Simulation summary

Formula & Symmetry & System & Theory & Result \\
\hline
AgHg2BS4 & Pmn21, No. 31 & Be substituting for B & the study of a defect (r2SCAN, against HSE06's band edges) & defect formation energy (DFE) with EF at the center of the band gap, under defect-favoring growth conditions 0.55 eV; E_form (lowest-energy defect site, midgap EF, growth conditions favouring the defect) 0.55 eV \\
NaCl-type LaS & - & - & r2SCAN & total magnetic moment per atom 0.0 μ_B/atom \\